First-principles data

Within PET-OMat-S (machine-learned potential), orthorhombic copper germanium selenide [Imm2] ((010) biaxial strain, ε = +0.5%) (remark: without LO-TO splitting) is found to have a highest zone-center phonon of 251 cm-1. orthorhombic Ta4ZnPd5 [Cmmm] was studied in PET-OMat-S (machine-learned potential) (remark: without LO-TO splitting), where its highest zone-center phonon equals 203 cm-1. γ′-trinickel aluminide [Pm-3m] ((001) biaxial strain, ε = +1.6%) was studied in EAM (force field) (remark: without LO-TO splitting), where its highest zone-center phonon equals 379 cm-1. Within r2SCAN, Al6WO12 [R-3] (remark: without LO-TO splitting) is found to have a highest zone-center phonon of 901 cm-1. trigonal LiInTe2 (lithium indium ditelluride) [P-3m1] (at a pressure of 6 GPa) was studied in HSE06 (remark: without LO-TO splitting), where its highest zone-center phonon equals 307 cm-1. trigonal ScAlN2 [P3m1] was studied in PBEsol (remark: without LO-TO splitting), where its highest zone-center phonon equals 660 cm-1. Within PBEsol, Pb3SnSe4 [R-3m] (remark: without LO-TO splitting) is found to have a highest zone-center phonon of 155 cm-1. trigonal MgCa2F6 [P-31m] (under uniaxial strain of +1.5% in the [0001] direction) was studied in r2SCAN (remark: without LO-TO splitting), where its highest zone-center phonon equals 436 cm-1. tetragonal Cs3KPt2H4 [P-4m2] was studied in WC (remark: without LO-TO splitting), where its highest zone-center phonon equals 2019 cm-1. orthorhombic Cr2Mn [Cmcm] ((010) in-plane biaxial strain of +1.6%, no out-of-plane cell relaxation) was studied in r2SCAN (remark: without LO-TO splitting), where its highest zone-center phonon equals 316 cm-1. In2Ga2BN5 [I-4m2] was studied in GFN1-xTB (tight binding) (remark: without LO-TO splitting), where its highest zone-center phonon equals 763 cm-1. tetragonal Ca2YGa3 [P4/mmm] was studied in PET-MAD-S 1.6 (machine-learned potential) (remark: without LO-TO splitting), where its highest zone-center phonon equals 193 cm-1.